- vacancy-ordered double perovskite Cs₂SnBr₆ in No. 225: r2SCAN+D3 computed least direct gap 1.74 eV